Calculated properties

| crystal | theory | remark | log10 of the bimolecular rate constant in cm³/(molecule·s) at 100 °C (high-pressure limit) | log10 of the bimolecular rate constant in cm³/(molecule·s) at 200 °C (high-pressure limit) | log10 of the bimolecular rate constant in cm³/(molecule·s) at 300 °C (high-pressure limit) | log10 of the bimolecular rate constant in cm³/(molecule·s) at 400 °C (high-pressure limit) |
|---|---|---|---|---|---|---|
| the gas-phase protolysis SiI(CH3)2(N(CH3)2) + HI → SiI2(CH3)(N(CH3)2) + CH4 | transition-state theory with Eckart tunneling on PW6B95-D3(BJ)//ωB97X-D3(BJ) | the same calculation in ωB97M-V missed its lab check on rates | -36.2 | -31.4 | -28.4 | -26.2 |